r²SCAN+U predicts that CuZnF<sub>4</sub> in C2/m, monoclinic has a volume per atom of 11.5 Å^3/atom.